Computed values

Within r²SCAN, Li2MgBi (P4/mmm) is found to have a density of electronic states g(E) within roughly 0.4 eV on either side of the Fermi level of 0.220 states/eV per atom.

Within r²SCAN, a neutral Ba vacancy in ThCr2Si2-type As₂BaRu₂ (I4/mmm, tetragonal) (periodic cell with 25 atoms) is found to have a density of electronic states g(E) within roughly 0.4 eV on either side of the Fermi level of 0.438 states/eV per atom.

HfN₃Ti₂ (C2/c, monoclinic) was studied in SCAN, where its density of electronic states g(E) within roughly 0.4 eV on either side of the Fermi level equals 0.393 states/eV per atom.

Pb replacing Ti (next to 4 C and 2 N) in C₂N₃Ti₅ (C2/m, monoclinic) (1 out of 15) was studied in r²SCAN, where its density of electronic states g(E) within roughly 0.4 eV on either side of the Fermi level equals 0.352 states/eV per atom.

Within LDA (VWN), P substituting for S (site 3 of 4) in NbMo3S8 (Pmm2) (12.5% P) (remark: doubtful) is found to have a density of electronic states g(E) within roughly 0.4 eV on either side of the Fermi level of 0.396 states/eV per atom.

Within LDA, Ge replacing Si in TiSi (titanium monosilicide) (Cmmm, orthorhombic) (6.25% Ge doping) is found to have a density of electronic states g(E) within roughly 0.4 eV on either side of the Fermi level of 0.594 states/eV per atom.

Within PBEsol, a neutral Hf vacancy in HfNZr (Pmn2₁, orthorhombic) (periodic cell with 24 atoms) is found to have a density of electronic states g(E) within roughly 0.4 eV on either side of the Fermi level of 0.576 states/eV per atom.

Within RPBE, CuAlTe₂ (copper aluminum ditelluride) (R3m, rhombohedral) is found to have a density of electronic states g(E) within roughly 0.4 eV on either side of the Fermi level of 0.122 states/eV per atom.

Hg₂STe (R3m, rhombohedral) was studied in PBE, where its density of electronic states g(E) within roughly 0.4 eV on either side of the Fermi level equals 0.091 states/eV per atom.

NiAl2 (P-3m1) was studied in WC, where its density of electronic states g(E) within roughly 0.4 eV on either side of the Fermi level equals 0.436 states/eV per atom.

Within PBEsol, neutral interstitial N in Al₇Ni (C2/m, monoclinic) (periodic cell with 32 atoms) is found to have a density of electronic states g(E) within roughly 0.4 eV on either side of the Fermi level of 0.361 states/eV per atom.

N replacing C in C₂NbTi (R3̄m, rhombohedral) (1 out of 14) was studied in r2SCAN+rVV10, where its density of electronic states g(E) within roughly 0.4 eV on either side of the Fermi level equals 0.314 states/eV per atom.

A neutral Si-on-Co antisite in fluorite-type CoSi2 (Fm-3m) (24-atom cell) was studied in WC, where its density of electronic states g(E) within roughly 0.4 eV on either side of the Fermi level equals 0.256 states/eV per atom.

Pt4SiGe (Cmmm) was studied in PBE, where its density of electronic states g(E) within roughly 0.4 eV on either side of the Fermi level equals 0.275 states/eV per atom.

A neutral O vacancy (next to 2 Cr and 1 Ta) in CrTaO₄ (chromium tantalate) (Cmmm, orthorhombic) (periodic cell with 24 atoms) was studied in PBE, where its density of electronic states g(E) within roughly 0.4 eV on either side of the Fermi level equals 0.138 states/eV per atom, its spin polarization near the Fermi level equals 53.87 %, its cell spin magnetic moment equals 13.77 Bohr magnetons and its largest on-site spin moment equals 3.439 Bohr magnetons.

Within PW91, Mg replacing Ag in Ag₂O₄SnZn (P3̄m1, trigonal) (12.5% Mg doping) (remark: doubtful: the average over energy may be far from the value at the Fermi level itself, and can even change the other way) is found to have a density of electronic states g(E) within roughly 0.4 eV on either side of the Fermi level of 0.402 states/eV per atom.

Within PW91, F replacing O (site 3 of 4) in a sheet of CuGaO₂ (copper gallium oxide) (25% F doping) is found to have a density of electronic states g(E) within roughly 0.4 eV on either side of the Fermi level of 0.272 states/eV per atom.

Sc replacing Zr (site 1 of 2) in N₄NbTaZr₂ (Pmm2, orthorhombic) (12.5% Sc doping) was studied in PBEsol, where its density of electronic states g(E) within roughly 0.4 eV on either side of the Fermi level equals 0.341 states/eV per atom.

Within BLYP, neutral interstitial H in θ-tantalum nitride (P6̄m2, hexagonal) (periodic cell with 36 atoms) is found to have a density of electronic states g(E) within roughly 0.4 eV on either side of the Fermi level of 0.067 states/eV per atom.

B replacing N in CNTi₂ (R3̄m, rhombohedral) (1 out of 7) was studied in PBEsol, where its density of electronic states g(E) within roughly 0.4 eV on either side of the Fermi level equals 0.283 states/eV per atom.

The (001) surface of CoNiAs2 (Pnnm) (7.2 Å film) was studied in LDA, where its density of electronic states g(E) within roughly 0.4 eV on either side of the Fermi level equals 0.669 states/eV per atom.

PdNi3Ge2Si2 (Pm) was studied in WC, where its density of electronic states g(E) within roughly 0.4 eV on either side of the Fermi level equals 0.318 states/eV per atom.

Ir₂P (diiridium phosphide) (Fm3̄m, cubic) was studied in rVV10, where its density of electronic states g(E) within roughly 0.4 eV on either side of the Fermi level equals 0.345 states/eV per atom.

Within r²SCAN, Hf2TaNbWC5 (Cm) is found to have a density of electronic states g(E) within roughly 0.4 eV on either side of the Fermi level of 0.295 states/eV per atom and a mixing energy relative to Hf₂TaNb₂C₅ and Hf₂TaW₂C₅ in the C2/m structure of -1.835 meV atom⁻¹.

A neutral Ir antisite on the La site (16-fold site) in Ir₃La (C2/m, monoclinic) (periodic cell with 36 atoms) was studied in PBEsol, where its density of electronic states g(E) within roughly 0.4 eV on either side of the Fermi level equals 0.958 states/eV per atom.

Within r2SCAN+rVV10, Cu replacing Sn in α-tin monoxide (1 out of 16) is found to have a density of electronic states g(E) within roughly 0.4 eV on either side of the Fermi level of 0.083 states/eV per atom, a spin polarization near the Fermi level of -50.31 %, a cell spin magnetic moment of 0.970 Bohr magnetons and a largest on-site spin moment of 0.619 Bohr magnetons.

Cl substituting for C in V2InC (P63/mmc) (under +1.5% of biaxial strain in the (0001) plane (on the ordered crystal's own axes), 12.5% Cl) was studied in LDA, where its density of electronic states g(E) within roughly 0.4 eV on either side of the Fermi level equals 0.708 states/eV per atom.

Within PBEsol, Al₃Ir₂Rh (P3̄m1, trigonal) (remark: doubtful) is found to have a density of electronic states g(E) within roughly 0.4 eV on either side of the Fermi level of 0.298 states/eV per atom.

Within LDA, a neutral Se vacancy (next to 3 W) in NbSe₄W (P6̄m2, hexagonal) (periodic cell with 24 atoms) (remark: doubtful) is found to have a density of electronic states g(E) within roughly 0.4 eV on either side of the Fermi level of 0.490 states/eV per atom.

Hf on a lattice site in α-iron (12.5% Hf doping) was studied in LAK, where its density of electronic states g(E) within roughly 0.4 eV on either side of the Fermi level equals 0.782 states/eV per atom, its spin polarization near the Fermi level equals -63.08 %, its cell spin magnetic moment equals 17.7 Bohr magnetons and its largest on-site spin moment equals 3.026 Bohr magnetons.

Within LDA, a neutral C vacancy (3-fold site) in C₂SiW (R3m, rhombohedral) (periodic cell with 28 atoms) is found to have a density of electronic states g(E) within roughly 0.4 eV on either side of the Fermi level of 0.328 states/eV per atom.

A neutral S-on-Ta antisite in a sheet of TaS2 (36-atom cell) was studied in LDA, where its density of electronic states g(E) within roughly 0.4 eV on either side of the Fermi level equals 0.416 states/eV per atom.